Crystal; Space group; Method; Result
cubic Tl3SbSe3; P213; r2SCAN + SOC; "valence spin splitting 15 meV; conduction spin splitting 65 meV"
hexagonal Y3Mg2Pd3; P63/mcm; r²SCAN; "nearest neighbours (Y–Pd) 2.82 Å; nearest neighbours (Mg–Mg) 2.90 Å"
hexagonal LaPdAu; P-62m; r²SCAN; "nearest neighbours (Pd–Au) 2.86 Å; nearest neighbours (La–Pd) 2.96 Å"
trigonal CaZrRuO6; P-31c; r²SCAN; "resistivity times mean free path along worst axis 84.6 ×10⁻¹⁶ Ω m²; spin polarisation of current 100 %"